Compound	System	Functional	Remark	log10 of the net turnover frequency in s⁻¹ at 150 °C, neglecting competing reactions	log10 of the net turnover frequency in s⁻¹ at 250 °C, neglecting competing reactions	log10 of the net turnover frequency in s⁻¹ at 350 °C, neglecting competing reactions
bare TiN(100) surface	reaction Mo(CO)6 → Mo(CO)5* + CO* at a full inhibitor layer of butylphosphonic acid (bound by BuPO3H2 → PC4H10O3* + ½ H2; 5.6 per nm²), less one molecule per cell,, 1.78 nm² cell, gas at 10 Pa	transition-state theory on rev-vdW-DF2//r²SCAN+rVV10	not checked against measurements; a surface atom is drawn up, over an unknown barrier; from a constrained structure, not a true saddle; its electronic state is in doubt; the final products' energy is unknown; with estimated vibrations	-71.6	-58.3	-49.3
a-SiO2 with an OH site density of 4.1 sites/nm²	reaction CoCp(CO)2 → Co(C5H5)(CO)* + CO (CoCp(CO)2 = dicarbonyl(cyclopentadienyl)cobalt) at a full inhibitor layer of bis(dimethylamino)dimethylsilane (bound by SiMe2(NMe2)2 + H* → SiC4H12N* + C2H7N; 2.1 per nm²), 1.45 nm² cell, gas at 10 Pa	transition-state theory on HSE06-D3(BJ)//r²SCAN+rVV10	not checked against measurements; its electronic state is in doubt; one patch of a glass that a learned potential made; the slab has a lower form; with estimated vibrations	-17.2	-13.9	-11.7